Computed values

Q: What does r²SCANh give for Ba₄Zn₂PNAs₂ (Pm) (remark: doubtful: it includes the strain energy of another functional's geometry)?
A: The energy of mixing from Ba2ZnNAs and Ba2ZnPAs in the P21/m structure is 17.18 meV/atom.

Task: estimate the optB88-vdW result for Hf₃SiN(110) surface (Cmcm) (6.4 Å thick layer).
Answer: density of states within about 0.2 eV of the Fermi level 0.784 states/eV per atom

Q: What does DFT-HSE06 give for the (110) surface of VSnO4 (I41md) (6.9 Å film)?
A: The net moment is 0.17 μB per atom.

Q: What does DFT-PBEsol give for Pd₆Pt₂ZnCd₃ (I4mm)?
A: The density of states within about 0.4 eV of the Fermi level is 0.750 states/eV per atom, the shear modulus (Hill average) is 57.79 GPa, the Young's modulus (Hill average) is 155.9 GPa, the Poisson's ratio (Hill average) is 0.349, the longitudinal speed of sound in a polycrystal is 4.404 km/s and the transverse speed of sound in a polycrystal is 2.119 km/s.